Calculations on the Pt-Pb compound Pt2Pb3 (P-3m1) with LDA (remark: without LO-TO splitting) yield a highest-frequency Γ mode without LO–TO splitting of 123 cm-1.
With SevenNet-0 (machine-learned potential), we obtain for Zr6O2N (P-31m) (remark: without LO-TO splitting) a highest-frequency Γ mode without LO–TO splitting of 421 cm-1.
Calculations on the Ni-Co-Cu-Sn compound Ni2CoCuSn4 (P-3m1) with v2-sregTM yield a density of states N(E) averaged over approximately EF ± 0.2 eV of 0.588 states/eV per atom.
With r²SCAN, we obtain for the Sr-Pt-Sn compound Sr2Pt6Sn (C2/m) (fixed Sr2Ni6Sn cell) a density of states N(E) averaged over approximately EF ± 0.2 eV of 0.281 states/eV per atom.
With PBEsol+DMFT, we obtain for the Cr-Al compound Cr4Al3 (I4/mmm) ((001) plane strained biaxially by +0.8%) a largest screened d-shell local moment in the paramagnetic phase of 0.690 μ_B, a highest instantaneous on-site magnetic moment of the d electrons of 2.174 μ_B and a quasiparticle mass enhancement factor m*/mb of 1.619.
Calculations on zirconium vanadium chromium nitride (Zr4VCrN6) (C2/m) with HSE (remark: doubtful) yield a V/N of 11.2 Å^3/atom.
With LDA, we obtain for the Au-Al compound Au2Al (P63/mmc) a formation enthalpy of -0.34 eV per atom. When Au2Al (phase not stated) is measured, the formation enthalpy is -25 kcal/mol (298 K).
With PBEsol+DMFT, we obtain for the Cr-Al compound Cr3Al4 (I4/mmm) ((001) plane strained biaxially by -0.8%) a largest screened d-shell local moment in the paramagnetic phase of 1.853 μ_B and a highest instantaneous on-site magnetic moment of the d electrons of 2.587 μ_B.